Calculated properties

* YHf$_2$N$_3$ [C2/m]: r²SCAN unit-cell parameter a 5.677 angstrom, b 9.836 angstrom, unit cell dimension c 3.260 angstrom
* Pb$_5$Sn$_3$SeTe$_7$ [R3m], Sb substituting for Te (site 5 of 7), dopant: Sb, 14.3%: r²SCAN unit-cell parameter a 4.509 angstrom, unit cell dimension c 89.30 angstrom, ⟨d⟩ from the doped site to its 6 NNs 3.123 angstrom, ΔV/V (per-atom volumes) -1.337 %
* paramontroseite VO$_2$, Ru substituting for vanadium, dopant: Ru, 12.5%: r²SCAN (remark: doubtful) unit-cell parameter a 9.304 angstrom, b 2.841 angstrom, unit cell dimension c 4.822 angstrom, ⟨d⟩ from the doped site to its 6 NNs 1.994 angstrom, ΔV/V (per-atom volumes) 0.716 %
* As$_2$Se$_3$ [C2/m], Pd substituting for As (6-fold site), substituted fraction x = 1/12: r2SCAN+rVV10 unit-cell parameter a 13.50 angstrom, b 3.733 angstrom, unit cell dimension c 9.471 angstrom, ⟨d⟩ from the doped site to its 6 NNs 2.584 angstrom, ΔV/V (per-atom volumes) -1.715 %
* high-pressure clinoenstatite (MgSiO3) [C2/c], As substituting for Si, 1 in 8: HSE unit-cell parameter a 9.475 angstrom, b 8.859 angstrom, unit cell dimension c 5.159 angstrom, ⟨d⟩ from the doped site to its 4 NNs 1.833 angstrom, ΔV/V (per-atom volumes) 2.862 %
* RbK₄CuSb₂ [R3̄m]: r²SCAN unit-cell parameter a 5.970 angstrom, unit cell dimension c 28.31 angstrom, volumetric mass density 3.129 g/cm³, average nearest-neighbour interatomic distance 3.169 angstrom, closest atom–atom distance 2.478 angstrom
* ZrNiSi2 [Cmcm], Cu substituting for Ni, 1 in 8: r²SCAN unit-cell parameter a 3.691 angstrom, b 16.50 angstrom, unit cell dimension c 3.834 angstrom, ⟨d⟩ from the doped site to its 5 NNs 2.323 angstrom, ΔV/V (per-atom volumes) 0.453 %
* ordered Ta$_{0.75}$Nb$_{1.25}$C [P3m1], Hf substituting for Ta (site 1 of 3), substituted fraction x = 1/12: r²SCAN unit-cell parameter a 3.129 angstrom, unit cell dimension c 19.91 angstrom, ⟨d⟩ from the doped site to its 3 NNs 2.254 angstrom, ΔV/V (per-atom volumes) 0.472 %
* PtSeTe [P-3m1]: r2SCAN+D3(BJ) unit-cell parameter a 3.904 angstrom, unit cell dimension c 20.42 angstrom
* Al$_5$NP$_4$ [I-4]: HSE unit-cell parameter a 8.256 angstrom, unit cell dimension c 5.237 angstrom
* Ir$_5$Ni [P4/mmm]: r²SCAN unit-cell parameter a 2.715 angstrom, unit cell dimension c 11.14 angstrom, volumetric mass density 20.62 g/cm³, average nearest-neighbour interatomic distance 2.645 angstrom, mean separation ⟨d⟩ between nickel and its 12 closest neighbors 2.627 angstrom
* Pd13Te3 [Fd-3m], Cu substituting for Pd (next to 1 Te), 1 in 26: r²SCAN unit-cell parameter a 12.77 angstrom, average distance from the dopant site to its nearest neighbor 2.592 angstrom, ΔV/V (per-atom volumes) -0.467 %